DFT results

1. freestanding (111)-oriented ZrO₂ thin film 2 cation layers thick, cut from the ferroelectric orthorhombic Pca2_1 phase, bulk polarization along c, pristine surfaces: LDA on r2SCAN+rVV10 geometries (remark: not checked against measurements) energy of the crystal that it was cut from relative to the bulk monoclinic (P21/c) phase 40.1 meV per cation, vacuum level at the polarization's positive face minus that at its negative face -0.33 eV
2. free-standing (101) slab of tetragonal (P42/nmc) Hf₀.₅Zr₀.₅O₂ with 3 cation layers, bare slab with cations ordered in alternating Hf and Zr planes, Miller indices for a 3.6 × 3.6 × 5.2 Å cell: one-shot HSE06 on r2SCAN+rVV10 orbitals and geometries (remark: not checked against measurements) energy of the crystal that it was cut from relative to the bulk monoclinic (P21/c) phase 125.9 meV per cation